Calculated properties

| Compound | Space group | Method | Energy of formation [eV/atom] |
|---|---|---|---|
| Ni2F5 | Cmmm | r²SCAN+U | -1.98 |